Q: What does LDA give for Al3Cu8Ru [P3m1, #156]?
A: The electronic density of states near the Fermi level (within about 0.4 eV) is 0.359 states/eV per atom.

Q: What does mBEEF give for substitutional Sn on the P site (Sn_P) in NiAs-type aluminum monophosphide (substitution level 1/18)?
A: The electronic density of states near the Fermi level (within about 0.4 eV) is 0.170 states/eV per atom.